Calculated properties

DFT (r2SCAN) predicts that antimony diffusion via vacancies in trigonal W2C (P-31m, no. 162) (on W's site, paired with a vacancy of W, rich limits set by the pure elements or spontaneous vacancies, ignoring other compounds) (remark: this method missed its lab check; diffusion in real samples may be far faster) has an activation energy of diffusion with equilibrium vacancies (W-rich) of 3.27 eV and an activation energy of diffusion with equilibrium vacancies (C-rich) of 3.23 eV.
optB86b-vdW on r²SCAN geometries gives tungsten diffusion via vacancies in orthorhombic ZrSi2 (Cmcm, no. 63) (on Zr's site, paired with a vacancy of Zr, axes c < a < b, rich limits set by the pure elements or spontaneous vacancies, ignoring other compounds) (remark: the same calculation in r2SCAN missed its lab check; an upper bound; diffusion in real samples may be far faster) an activation energy of diffusion with equilibrium vacancies (Zr-rich) of 7.78 eV and an activation energy of diffusion with equilibrium vacancies (Si-rich) of 5.77 eV.
optB86b-vdW on r²SCAN geometries gives Co migration by the vacancy mechanism in NbSi2 (P6222) (on Nb's site, paired with a vacancy of Nb, rich limits set by the pure elements or spontaneous vacancies, ignoring other compounds) (remark: the same calculation in r2SCAN missed its lab check; an upper bound; diffusion in real samples may be far faster) an activation energy of diffusion with equilibrium vacancies (Nb-rich) of 7.90 eV and an activation energy of diffusion with equilibrium vacancies (Si-rich) of 6.31 eV.
PBEsol on r²SCAN geometries predicts that Rh migration by the vacancy mechanism in TaC (Fm-3m) (on Ta's site, paired with a vacancy of Ta, rich limits set by the pure elements or spontaneous vacancies, ignoring other compounds) (remark: the same calculation in r2SCAN missed its lab check; diffusion in real samples may be far faster) has an activation energy of diffusion with equilibrium vacancies (Ta-rich) of 7.77 eV and an activation energy of diffusion with equilibrium vacancies (C-rich) of 7.34 eV.
PBEsol on r²SCAN geometries gives rhodium diffusion via vacancies in hexagonal TiB2 (P6/mmm, no. 191) (on Ti's site, paired with a vacancy of Ti, rich limits set by the pure elements or spontaneous vacancies, ignoring other compounds) (remark: the same calculation in r2SCAN missed its lab check; may not be converged with the cell's size; diffusion in real samples may be far faster) an activation energy of diffusion with equilibrium vacancies (Ti-rich) of 10.54 eV and an activation energy of diffusion with equilibrium vacancies (B-rich) of 7.15 eV.
DFT (r2SCAN) gives platinum diffusion via vacancies in cubic HfC (Fm-3m, no. 225) (on Hf's site, paired with a vacancy of Hf, rich limits set by the pure elements or spontaneous vacancies, ignoring other compounds) (remark: this method missed its lab check; an upper bound; diffusion in real samples may be far faster) an activation energy of diffusion with equilibrium vacancies (Hf-rich) of 12.21 eV and an activation energy of diffusion with equilibrium vacancies (C-rich) of 10.77 eV.
PBEsol on r²SCAN geometries gives hafnium diffusion via vacancies in tetragonal WSi2 (I4/mmm, no. 139) (on W's site, paired with a vacancy of W, rich limits set by the pure elements or spontaneous vacancies, ignoring other compounds) (remark: the same calculation in r2SCAN missed its lab check; may not be converged with the cell's size; an upper bound; diffusion in real samples may be far faster) an activation energy of diffusion with equilibrium vacancies (W-rich) of 9.86 eV and an activation energy of diffusion with equilibrium vacancies (Si-rich) of 8.52 eV.